First-principles data

An In atom (bonded to 5 O; 3.96 Å from the defect) at an O vacancy (charge 0; the missing O was bonded to 2 In, 1 Ga and 1 Zn; nearest metals In at 2.1 Å, Zn at 2.2 Å, In at 2.3 Å, Ga at 2.4 Å and Zn at 3.3 Å) in amorphous-phase InGaZnO4 was studied in r²SCAN (remark: not checked against measurements; a learned potential made the glass; with the core hole its sign may differ), where its initial-state In 1s binding energy relative to the average for indium in the defect-free film equals -0.16 eV and its In 1s binding energy shift in the initial-state approximation, relative to the same atom without the defect equals 0.01 eV.